{"compound": "tetragonal FeBaP (100) surface", "space_group": "P4/nmm, No. 129", "system": "11.4 Å film", "method": "DFT-HSE06", "remark": "doubtful: it includes the strain energy of another functional's geometry", "surface energy γ [J/m²]": 1.09}
{"compound": "tetragonal Bi5ZnSr8", "space_group": "I-4, No. 82", "system": "neutral interstitial Bi, 28-atom cell", "method": "DFT-r2SCAN", "remark": "doubtful: a label or description may not fit the structure that was computed", "DOS near E_F (about ±0.4 eV) [states/eV per atom]": 0.218}
{"compound": "MgZn3O4", "space_group": "Cmcm", "system": "(010) surface, 7.8 Å film", "method": "vdW-DF2", "remark": "doubtful: it includes the strain energy of another functional's geometry", "surface energy γ [J/m²]": 2.58}
{"compound": "orthorhombic RhSr2BaO5 (100) surface", "space_group": "Immm, No. 71", "system": "5.7 Å film", "method": "HSEsol", "highest spin moment of any atom [Bohr magnetons]": 1.432}
{"compound": "zinc orthosilicate-II", "system": "Mn-on-Si substitution, 1 in 4", "method": "vdW-DF-cx", "net spin magnetic moment per cell [Bohr magnetons]": 3, "highest spin moment of any atom [Bohr magnetons]": 2.570}
{"compound": "monoclinic SrS6", "space_group": "C2/c, No. 15", "method": "OFR2", "E_f [eV/atom]": -0.60}
{"compound": "tetragonal GaAuSr4 (110) surface", "space_group": "P4/mmm, No. 123", "system": "5.4 Å film", "method": "DFT-r2SCAN", "mean NN distance [angstrom]": 3.149, "geometric slab thickness excluding atomic radii [angstrom]": 2.907, "separation of the closest pair of atoms [angstrom]": 3.112}
{"compound": "tetragonal RhBaB (100) surface", "space_group": "P4/nmm, No. 129", "system": "9.7 Å film", "method": "DFT-HSE06", "work function [eV]": 2.82}
{"compound": "trigonal MoW2NbTe8", "space_group": "P3m1, No. 156", "system": "Sc-on-W substitution (site 1 of 2), 1 in 6", "method": "r2SCAN+SOC", "DOS near E_F (about ±0.4 eV) [states/eV per atom]": 0.419}
{"compound": "Ba2YZrO6", "space_group": "C2/m", "system": "Cl substituting for O (5-fold site), 1 in 18", "method": "OFR2", "DOS near E_F (about ±0.4 eV) [states/eV per atom]": 0.764}
{"compound": "Rh2Pt", "space_group": "I4/mmm", "system": "(101) surface, 10.5 Å film", "method": "PET-OMAD-S (machine-learned potential)", "surface energy γ [J/m²]": 2.36}
{"compound": "hexagonal AlCrZrC (11-20) surface", "space_group": "P-6m2, No. 187", "system": "6.1 Å film", "method": "DFT-r2SCAN", "remark": "doubtful: it includes the strain energy of another functional's geometry", "surface energy γ [J/m²]": 1.99}
{"compound": "trigonal Al2Pd4Mg3", "space_group": "P-3m1, No. 164", "method": "EAM (force field)", "second-order elastic constant C11 [GPa]": 157.0, "second-order elastic constant C12 [GPa]": 87.37, "second-order elastic constant C13 [GPa]": 69.68, "second-order elastic constant C33 [GPa]": 172.4, "second-order elastic constant C44 [GPa]": 12.52}
{"compound": "tetragonal Cr4MnMgSe8", "space_group": "I-4m2, No. 119", "system": "Ti-on-Cr substitution, 1 in 8", "method": "r2SCAN+rVV10", "net spin magnetic moment per cell [Bohr magnetons]": 32, "highest spin moment of any atom [Bohr magnetons]": 4.361}
{"compound": "PdPtNi2Si2", "space_group": "P21/m", "method": "DFT-r2SCAN", "mean interatomic distance between silicon and its 9 nearest neighbouring atoms [angstrom]": 2.445}
{"compound": "tetragonal CrWTa4", "space_group": "P4/mmm, No. 123", "method": "DFT-HSE06", "DOS near E_F (about ±0.2 eV) [states/eV per atom]": 0.851}
{"compound": "triclinic VNbS6", "space_group": "P-1, No. 2", "method": "r2SCAN+D3(BJ)", "remark": "doubtful: it includes the strain energy of another functional's geometry", "E_f [eV/atom]": -0.93}
{"compound": "monoclinic Ni2Co5 (001) surface", "space_group": "C2/m, No. 12", "system": "10.8 Å film", "method": "DFT-HSE06", "DOS near E_F (about ±0.2 eV) [states/eV per atom]": 0.353, "spin polarisation in the vicinity of the Fermi level [%]": -37.64, "highest spin moment of any atom [Bohr magnetons]": 2.137}
{"compound": "monoclinic Co4Nb3TaP4", "space_group": "Pm, No. 6", "method": "DFT-r2SCAN", "calculated density [g cm⁻³]": 9.033, "mean NN distance [angstrom]": 2.337, "lattice parameter along the a axis [angstrom]": 6.101, "b-axis lattice constant [angstrom]": 3.573, "length of lattice vector c [angstrom]": 6.908, "angle β between the conventional lattice vectors a and c [deg]": 90.03}
{"compound": "orthorhombic RuCo2Nb3Si3", "space_group": "Amm2, No. 38", "method": "DFT-r2SCAN", "mean atomic volume [Å^3/atom]": 13.8}
{"compound": "InCr4CoSe8", "space_group": "I-4m2", "system": "Br substituting for Se (next to 3 Cr and 1 In), 1 in 16", "method": "DFT-HSE06", "ΔE_sub [eV]": 0.11}
{"compound": "monoclinic Pd2Ge2SeS", "space_group": "P21, No. 4", "method": "PET-OMat-S (machine-learned potential)", "bulk elastic modulus [GPa]": 100}
{"compound": "MnNi3Zn2", "space_group": "P-3m1", "method": "DFT-PBEsol", "magnetization M [μB per atom]": 0.73}
{"compound": "tetragonal Ni4MgCa2Sb3", "space_group": "P-4m2, No. 115", "method": "DFT-r2SCAN", "lattice parameter along the a axis [angstrom]": 4.313, "length of lattice vector c [angstrom]": 10.27}